[r2SCAN] Nb₃Mo₃CuAl in R3, platinum incorporated on the copper sublattice (PtCu), 1 of 4 replaced: a-axis lattice constant = 7.133 angstrom, lattice parameter c = 8.706 angstrom, ⟨d⟩ from the doped site to its 12 NNs = 2.843 angstrom, atomic volume change ΔΩ/Ω0 = 0.537 %
[HSE06] ordered In₀.₅GaAl₀.₅S₃ in C2/c: a-axis lattice constant = 11.95 angstrom, lattice constant b = 10.95 angstrom, lattice parameter c = 6.367 angstrom, theoretical density = 3.860 g/cm³, average nearest-neighbour interatomic distance = 2.318 angstrom, interaxial angle β in the conventional cell = 102.1 °
[r2SCAN] ZnMn₂SnO₆ in R3, phosphorus incorporated on the oxygen sublattice (PO) (3-fold site), 1 of 24 replaced: a-axis lattice constant = 5.240 angstrom, lattice parameter c = 14.20 angstrom, ⟨d⟩ from the doped site to its 3 NNs = 2.280 angstrom, atomic volume change ΔΩ/Ω0 = 3.551 %
[r2SCAN] BaMnFeAs₂ in I4̄m2: a-axis lattice constant = 4.162 angstrom, lattice parameter c = 12.88 angstrom, theoretical density = 5.926 g/cm³, average nearest-neighbour interatomic distance = 2.695 angstrom, minimum nearest-neighbour distance = 2.502 angstrom
[r2SCAN] YScAg₄ in Cmmm: a-axis lattice constant = 5.145 angstrom, lattice constant b = 9.055 angstrom, lattice parameter c = 5.128 angstrom
[r2SCAN] La5AgSe8 in I-4: a-axis lattice constant = 9.033 angstrom, lattice parameter c = 9.161 angstrom
[PBEsol] ordered BeSn₀.₅Ge₀.₅P₂ in I4̄: a-axis lattice constant = 5.276 angstrom, lattice parameter c = 10.62 angstrom, theoretical density = 3.745 g/cm³, average nearest-neighbour interatomic distance = 2.229 angstrom, average distance between Be and its 4 nearest neighbours = 2.174 angstrom
[PBEsol] U₄Te₃O₄ in I4/mmm, nitrogen incorporated on the oxygen sublattice (NO), 25% N substitution: a-axis lattice constant = 3.902 angstrom, lattice parameter c = 27.13 angstrom, ⟨d⟩ from the doped site to its 4 NNs = 2.272 angstrom, atomic volume change ΔΩ/Ω0 = -0.575 %
[HSE06] ilmenite-type magnesium metagermanate, phosphorus incorporated on the oxygen sublattice (PO), 1 of 24 replaced: a-axis lattice constant = 5.016 angstrom, lattice parameter c = 14.00 angstrom, ⟨d⟩ from the doped site to its 4 NNs = 2.297 angstrom, atomic volume change ΔΩ/Ω0 = 4.711 %
[r2SCAN+rVV10] WSnS4 in Cm, Nb substituting for W, 1 in 6: a-axis lattice constant = 12.12 angstrom, lattice constant b = 3.385 angstrom, lattice parameter c = 6.245 angstrom, ⟨d⟩ from the doped site to its 6 NNs = 2.495 angstrom, atomic volume change ΔΩ/Ω0 = 0.475 %
[r2SCAN] Zr₃Al₂ in P4₂/mnm: a-axis lattice constant = 7.659 angstrom, lattice parameter c = 6.981 angstrom; vs experiment: a = 7.633, c = 6.996 Å (tetragonal)
[r2SCAN] TiTa₂V₃C₃ in P3m1, iron incorporated on the vanadium sublattice (Fe_V) (site 1 of 3), 1 of 12 replaced: a-axis lattice constant = 2.992 angstrom, lattice parameter c = 14.07 angstrom, ⟨d⟩ from the doped site to its 3 NNs = 1.959 angstrom, atomic volume change ΔΩ/Ω0 = -0.588 %